- Cd3Zn3S4Se2 [P3m1, No. 156]: r²SCAN mean electron mass 0.15 m_e
- ordered Cd0.5Mg0.5S0.5Se0.5 [R3m, No. 160], biaxially strained by +1.5% in the (0001) plane: r²SCAN calculated band gap 1.74 eV